Ti2RuZn (#123), neutral missing Zn atom, 32-site supercell by r2SCAN → average displacement of first-nearest-neighbor atoms away from the defect site -0.100 Å, largest host-atom relaxation distance 0.100 Å